Calculated properties

Crystal; Space group; System; Theory; Remark; Full width at half maximum of the emission band at 0 K for hole capture at charge -1 [eV]
monoclinic HfO2; P21/c; interstitial Ti, net spin 0 μB at charge 0 and 1 μB at charge -1; HISS; "the spin is unsure; a lower electronic state was found; the host also self-traps holes; such values missed their lab check"; 0.41